r2SCAN+rVV10 run on SiH(NMe2)3 adsorbed on amorphous HfO2 with 6.7 F per nm², coverage 0.84 per nm², intact (remark: one small patch, and a learned potential made the glass; the surface is metastable, as it has a lower form) finished: Bader charge on the adsorbate (net, positive for electron loss) = 0.18 e, change in vacuum level on adsorption = -1.25 eV
RPBE//rev-vdW-DF2 run on Pt(111) slab with adsorbed atomic I (remark: the same calculation in rev-vdW-DF2 missed its lab check on binding energies) finished: Gibbs free energy change on adsorption (harmonic) at 200 °C and 10 Pa = -1.17 eV, Gibbs free energy change on adsorption (harmonic) at 300 °C and 10 Pa = -0.96 eV, Gibbs free energy change on adsorption (harmonic) at 400 °C and 10 Pa = -0.75 eV
r2SCAN+rVV10//rev-vdW-DF2 run on solid C18H45B3N6 (SMILES CC(C)N(B1NB(N(C(C)C)C(C)C)NB(N(C(C)C)C(C)C)N1)C(C)C), molecular crystal (Cc, 2 f.u. per primitive cell) (remark: the same calculation in rev-vdW-DF2 missed its lab check on differences between like compounds; melting and decomposition are ignored) finished: log10 of the vapor pressure in Pa at 25 °C = -6.1, log10 of the vapor pressure in Pa at 125 °C = 0.0, log10 of the vapor pressure in Pa at 175 °C = 2.0, log10 of the vapor pressure in Pa at 225 °C = 3.6, temperature giving 1 Torr saturation vapor pressure over the solid = 452 K
GGA-PBEsol run on Mn_6 on Si(111):CH₃, one CH₃ per outermost Si atom, lowest total energy among the structures sampled, no cluster-surface reaction (remark: the same calculation in r2SCAN+rVV10 missed its lab check; may include a change of the surface itself; includes a change of depth between the clusters; rests on an intact structure that is metastable against reacting with the surface; a cluster changed between flat and heaped in this method; its magnetic state differs between methods; the flat form isn't level) finished: fragmentation energy, N → 4 + 2 atoms, both fragments adsorbed = 1.43 eV
harmonic transition-state theory on r2SCAN+rVV10//rev-vdW-DF2 run on the reaction SiH2OC(CF3)(CHC(CF3)(O))* → SiHOC(CF3)(CHC(CF3)(O))* + H* on Ir(100) (remark: the same calculation in rev-vdW-DF2 missed its lab check on barriers; no saddle was found on the path) finished: log10 k_fwd (s⁻¹) at 200 °C = 11.8, log10 k_fwd (s⁻¹) at 300 °C = 12.2, log10 k_fwd (s⁻¹) at 400 °C = 12.4, log10 of the site-normalized backward rate constant in s⁻¹ at unit coverages, 300 °C = -0.1
HSE06 on r2SCAN geometries run on an extra K atom in amorphous HfO2, charge +1, mean over cells (remark: not checked against measurements; a learned potential made the glass; a lower path may be missing; may be too low, as a lower state was found) finished: ΔE‡ for 10 Å migration from the lowest-energy site = 4.45 eV
r2SCAN+rVV10 run on hydroxylated (0001) surface of hexagonal La₂O₃ with 10.0 OH groups per nm², reaction O-H* + O-Zr(C5H5)(NMe2)2* → (O)2Zr(C5H5)(NMe2)* + HNMe2 (later ligand exchange; following O-H* + ZrCp(NMe2)3 → O-Zr(C5H5)(NMe2)2* + HNMe2; the grafted Zr is bonded to one O and one OH of the surface), cell cross-section 1.20 nm² parallel to the surface (remark: other bonds change too) finished: Bader charge of the reacting O atom at the transition state = -1.35 e, Bader charge of the reacting H atom at the transition state = 0.53 e, Bader charge of the reacting Zr atom at the transition state = 2.45 e, Bader charge of the reacting N atom at the transition state = -1.21 e
ωB97M-V/SMD//B3LYP-D4 with no outer waters run on [Ru(C₂H₃O₂)(OH)(H₂O)₄] in water, octahedral, singlet, ligand bound by 1 carboxyl O; ligand, in any protonation state: acetate finished: Ru–O(carboxyl) Wiberg bond index = 0.35, ruthenium–hydroxo Wiberg bond order (WBO) = 0.44, lowest Ru–OH2 Wiberg bond index = 0.24, largest Wiberg index between ruthenium and any aqua ligand = 0.28